Relaxed structures from a DFT study of Ti on Si's site next to interstitial C in SiC (P63mc)

They can include metastable forms and reference structures, such as a clean host or a free molecule. Learned potentials proposed many of the starting structures, and made any amorphous part.

A periodic cell (C201Si199Ti, charge -1, net moment 1 μB), relaxed in r2SCAN:
401
Lattice="15.3893 0 0 -7.6947 13.3275 0 0 0 20.1545" pbc="T T T"
Si 9.23 0.001 0
Si 7.692 2.665 0.001
Si 10.769 2.665 0
Si -0.005 5.329 -0.001
Si 3.075 5.328 0.003
Si 6.154 5.329 0
Si 9.231 5.33 0
Si 12.308 5.33 0
Si -1.543 7.994 -0.001
Si 1.535 7.995 0.002
Si 4.613 7.994 0
Si -0.005 10.662 0.003
Si 3.073 10.661 0
Si 6.152 10.66 -0.001
Si -4.622 13.325 0.028
C 6.166 0.004 1.872
C 9.232 0.001 1.885
C 12.301 0 1.881
C 15.364 0.003 1.862
C 1.519 2.673 1.866
C 4.625 2.673 1.872
C 7.692 2.665 1.89
C 10.769 2.665 1.888
C 13.843 2.665 1.885
C -0.007 5.331 1.885
C 3.073 5.327 1.891
C 6.155 5.33 1.885
C 9.231 5.329 1.888
C 12.307 5.329 1.887
C -1.543 7.992 1.885
C 1.533 7.994 1.889
C 4.611 7.993 1.886
C 7.689 7.988 1.881
C 10.768 7.992 1.885
C -3.082 10.642 1.866
C 9.223 10.64 1.862
C -0.006 10.661 1.891
C 3.071 10.66 1.886
C 6.147 10.658 1.884
C -4.625 13.324 1.942
Si -0.006 1.771 2.515
Si 3.07 1.826 2.505
Si 6.151 1.775 2.524
Si 9.231 1.776 2.522
Si 12.306 1.775 2.519
Si -1.544 4.44 2.519
Si 1.529 4.442 2.522
Si 4.618 4.444 2.527
Si 7.692 4.441 2.522
Si 10.769 4.441 2.52
Si -3.083 7.106 2.519
Si -0.007 7.105 2.52
Si 3.072 7.104 2.521
Si 6.151 7.104 2.517
Si 9.228 7.106 2.519
Si -4.626 9.773 2.515
Si -1.545 9.767 2.522
Si 1.532 9.772 2.521
Si 4.609 9.77 2.518
Si 7.684 9.762 2.517
Si -6.216 12.405 2.51
Si -3.04 12.409 2.506
Si 0.001 12.441 2.527
Si 3.072 12.438 2.517
Si 6.14 12.437 2.517
C 3.072 1.981 4.336
C -6.354 12.325 4.33
C -2.905 12.333 4.336
C -0.007 1.766 4.412
C 6.156 1.778 4.424
C 9.236 1.779 4.418
C 12.305 1.775 4.414
C -1.545 4.44 4.415
C 7.697 4.445 4.418
C 10.771 4.443 4.416
C 1.516 4.465 4.418
C 4.635 4.468 4.419
C -3.083 7.105 4.415
C -0.006 7.105 4.415
C 3.07 7.105 4.415
C 6.147 7.105 4.409
C 9.228 7.105 4.414
C -1.532 9.743 4.418
C 7.66 9.731 4.406
C -4.63 9.774 4.412
C 1.532 9.769 4.415
C 4.599 9.764 4.41
C 0.03 12.443 4.419
C 3.07 12.434 4.409
C 6.101 12.432 4.406
Ti 3.093 0.01 4.841
Si 9.246 0 5.039
Si 1.53 2.682 5.031
Si 7.697 2.668 5.045
Si 10.774 2.667 5.04
Si 13.849 2.659 5.036
Si -0.009 5.337 5.039
Si 3.076 5.326 5.036
Si 6.161 5.343 5.039
Si 9.235 5.333 5.04
Si 12.309 5.331 5.037
Si -1.539 7.987 5.039
Si 1.532 7.993 5.037
Si 4.608 7.991 5.034
Si 7.679 7.981 5.036
Si 10.765 8 5.036
Si -3.068 10.648 5.031
Si 9.183 10.644 5.029
Si -0.005 10.664 5.036
Si 3.068 10.659 5.034
Si 6.137 10.652 5.027
Si 4.595 13.322 5.036
Si 7.653 13.294 5.029
Si 4.622 2.686 5.056
Si -1.52 13.323 5.056
C 3.777 0.405 6.597
C -5.096 13.051 6.844
C 9.286 0.003 6.93
C 1.548 2.64 6.929
C 7.73 2.687 6.939
C 10.787 2.672 6.932
C 13.85 2.664 6.929
C -3.073 5.334 6.929
C -0.001 5.328 6.93
C 3.076 5.325 6.93
C 9.245 5.341 6.932
C 6.184 5.376 6.93
C -1.542 7.998 6.93
C 1.532 7.994 6.928
C 4.605 7.99 6.926
C 7.677 7.977 6.927
C 10.77 7.998 6.929
C 6.124 10.645 6.921
C 9.151 10.569 6.925
C -3.096 10.684 6.929
C -0.007 10.665 6.93
C 3.066 10.656 6.926
C 4.59 13.324 6.927
C 7.572 13.304 6.925
C 6.323 0.014 6.951
C 4.712 2.805 6.951
Si 1.389 0.855 7.559
Si 7.795 0.903 7.57
Si 10.788 0.893 7.562
Si 13.799 0.882 7.557
Si 4.949 1.081 7.638
Si 0.008 3.547 7.555
Si 3.099 3.543 7.566
Si 6.217 3.635 7.57
Si 9.258 3.569 7.561
Si 12.321 3.56 7.558
Si -1.537 6.221 7.56
Si 1.54 6.216 7.555
Si 4.619 6.218 7.556
Si 7.705 6.232 7.562
Si 10.782 6.226 7.558
Si 9.202 8.845 7.557
Si -3.08 8.896 7.555
Si -0.004 8.889 7.555
Si 3.071 8.882 7.554
Si 6.144 8.874 7.553
Si -4.722 11.439 7.559
Si 4.601 11.547 7.553
Si 7.655 11.528 7.551
Si -1.538 11.576 7.566
Si 1.538 11.554 7.556
C 1.523 0.894 9.452
C 4.665 0.917 9.481
C 7.724 0.901 9.469
C 10.781 0.894 9.461
C 13.842 0.89 9.457
C 0.003 3.555 9.454
C 3.086 3.551 9.464
C 6.181 3.574 9.469
C 9.249 3.564 9.46
C 12.318 3.559 9.456
C -1.535 6.222 9.456
C 1.541 6.219 9.454
C 4.621 6.219 9.456
C 7.703 6.225 9.461
C 10.78 6.224 9.456
C -3.076 8.888 9.454
C 0.001 8.888 9.454
C 3.077 8.885 9.453
C 6.154 8.883 9.454
C 9.231 8.878 9.457
C -4.621 11.535 9.452
C 7.688 11.547 9.454
C -1.538 11.56 9.464
C 1.54 11.555 9.456
C 4.613 11.551 9.454
Si 3.087 0.006 10.026
Si 6.184 0.007 10.097
Si 9.248 0.004 10.086
Si 12.313 0 10.081
Si -1.536 2.666 10.076
Si 1.54 2.665 10.076
Si 4.636 2.688 10.097
Si 7.714 2.677 10.087
Si 10.782 2.67 10.08
Si -3.073 5.334 10.077
Si 0.003 5.331 10.075
Si 3.081 5.331 10.077
Si 6.166 5.343 10.086
Si 9.242 5.338 10.08
Si -4.615 8 10.076
Si -1.538 8 10.075
Si 1.539 7.997 10.075
Si 4.616 7.997 10.076
Si 7.695 7.999 10.081
Si -3.079 10.664 10.076
Si 0.001 10.666 10.077
Si 3.077 10.662 10.076
Si 6.152 10.661 10.075
Si 9.228 10.659 10.077
Si 7.689 13.326 10.077
C 3.086 0.006 11.94
C 0 0 11.967
C 6.169 0.003 11.98
C 9.241 0.001 11.975
C 12.314 -0.001 11.971
C -1.536 2.667 11.967
C 1.542 2.667 11.967
C 4.626 2.677 11.98
C 7.703 2.671 11.976
C 10.778 2.668 11.97
C -3.075 5.333 11.968
C 0.002 5.332 11.966
C 3.08 5.333 11.969
C 6.159 5.338 11.975
C 9.238 5.335 11.97
C -4.615 8 11.967
C -1.537 7.999 11.966
C 1.54 7.998 11.966
C 4.617 7.998 11.967
C 7.694 8 11.971
C -6.157 10.663 11.967
C -3.075 10.665 11.967
C 0.003 10.664 11.969
C 3.078 10.662 11.967
C 6.155 10.662 11.967
Si 0.003 1.778 12.595
Si 3.083 1.778 12.59
Si 6.164 1.782 12.604
Si 9.24 1.779 12.602
Si 12.315 1.778 12.598
Si -1.536 4.444 12.596
Si 1.541 4.443 12.597
Si 7.699 4.448 12.602
Si 10.776 4.445 12.598
Si 4.62 4.45 12.605
Si -3.076 7.111 12.596
Si 0.001 7.109 12.595
Si 3.078 7.11 12.597
Si 6.156 7.113 12.601
Si 9.235 7.112 12.598
Si -4.615 9.777 12.595
Si -1.538 9.776 12.597
Si 1.54 9.774 12.597
Si 4.617 9.774 12.597
Si 7.695 9.777 12.598
Si -6.149 12.444 12.585
Si -3.075 12.444 12.59
Si 0.008 12.439 12.605
Si 3.082 12.438 12.601
Si 6.158 12.439 12.598
C 0.001 1.778 14.491
C 3.08 1.777 14.489
C 6.159 1.78 14.497
C 9.236 1.778 14.496
C 12.313 1.777 14.493
C -1.538 4.444 14.491
C 1.54 4.443 14.493
C 4.617 4.446 14.498
C 7.696 4.446 14.496
C 10.774 4.444 14.494
C -3.077 7.109 14.491
C 0 7.109 14.491
C 3.077 7.109 14.493
C 6.155 7.111 14.495
C 9.234 7.11 14.493
C -4.616 9.775 14.491
C -1.538 9.775 14.493
C 1.539 9.774 14.493
C 4.616 9.774 14.493
C 7.695 9.776 14.493
C -6.152 12.442 14.485
C -3.077 12.442 14.489
C 0.003 12.439 14.498
C 3.079 12.438 14.495
C 6.157 12.439 14.493
Si 0.003 0.001 15.113
Si 3.079 0.002 15.113
Si 6.156 0.001 15.117
Si 9.236 0 15.118
Si 12.312 0 15.115
Si -1.538 2.666 15.113
Si 1.54 2.665 15.114
Si 4.617 2.666 15.117
Si 7.697 2.668 15.118
Si 10.774 2.667 15.117
Si -3.077 5.332 15.115
Si 0.001 5.332 15.114
Si 3.077 5.333 15.118
Si 6.156 5.334 15.118
Si 9.235 5.333 15.117
Si -4.616 7.998 15.113
Si -1.538 7.998 15.114
Si 1.538 7.997 15.116
Si 4.616 7.998 15.117
Si 7.694 7.999 15.115
Si -6.154 10.665 15.113
Si -3.078 10.665 15.114
Si 0.001 10.662 15.118
Si 3.078 10.662 15.117
Si 6.155 10.662 15.116
C 0 0 17.002
C 3.077 0 17.002
C 6.154 0.001 17.006
C 9.233 0 17.005
C 12.309 0 17.002
C -1.541 2.666 17
C 1.538 2.665 17.003
C 4.616 2.665 17.006
C 7.695 2.667 17.003
C 10.772 2.666 17.004
C -3.079 5.331 17.003
C -0.001 5.332 17.002
C 3.076 5.332 17.005
C 6.155 5.332 17.005
C 9.233 5.331 17.004
C -4.618 7.996 17
C -1.539 7.996 17.002
C 1.537 7.996 17.005
C 4.614 7.996 17.005
C 7.693 7.996 17.002
C -6.156 10.663 17.002
C -3.08 10.663 17.003
C -0.001 10.661 17.005
C 3.076 10.661 17.005
C 6.153 10.661 17.003
Si 1.54 0.887 17.638
Si 4.613 0.887 17.64
Si 7.694 0.89 17.634
Si 10.771 0.889 17.635
Si 13.848 0.89 17.63
Si -0.003 3.554 17.631
Si 3.076 3.554 17.636
Si 6.156 3.554 17.634
Si 9.233 3.554 17.636
Si 12.31 3.554 17.635
Si -1.54 6.22 17.634
Si 1.537 6.219 17.637
Si 4.615 6.219 17.637
Si 7.694 6.219 17.635
Si 10.772 6.22 17.635
Si -3.08 8.883 17.631
Si -0.002 8.885 17.637
Si 3.075 8.884 17.637
Si 6.154 8.884 17.635
Si 9.232 8.883 17.63
Si 7.692 11.55 17.633
Si -4.619 11.553 17.638
Si -1.54 11.55 17.636
Si 1.537 11.55 17.637
Si 4.615 11.55 17.635
C 1.537 0.886 19.534
C 4.611 0.886 19.536
C 7.695 0.89 19.524
C 10.769 0.889 19.527
C 13.842 0.89 19.519
C -0.008 3.555 19.521
C 3.075 3.553 19.527
C 6.157 3.554 19.524
C 9.231 3.554 19.53
C 12.308 3.554 19.528
C -1.542 6.218 19.528
C 1.536 6.218 19.531
C 4.614 6.217 19.531
C 7.693 6.217 19.527
C 10.77 6.217 19.528
C -3.081 8.879 19.521
C -0.003 8.884 19.531
C 3.074 8.883 19.531
C 6.152 8.883 19.528
C 9.231 8.878 19.52
C -1.542 11.549 19.527
C 4.612 11.55 19.528
C 7.689 11.548 19.523
C -4.621 11.551 19.534
C 1.535 11.55 19.531
Si 15.378 0.001 20.145
Si 1.529 2.668 20.146
Si -3.082 10.654 20.146
Si 9.228 10.653 20.145
Si 6.158 0.002 20.15
Si 12.306 0.001 20.151
Si 4.619 2.667 20.15
Si 13.846 2.665 20.152
Si 7.692 7.993 20.151
Si 10.769 7.994 20.152
